AgCu$_{5}$ [Amm2, orthorhombic], (010) surface, thickness t = 7.9 Å | HSE06 | work function 4.24 eV
CrAl$_{3}$, slab cut parallel to the (0001) plane, approximately 9 Å thick, with In on the outermost Al sites | PBEsol+SOC | work function 3.97 eV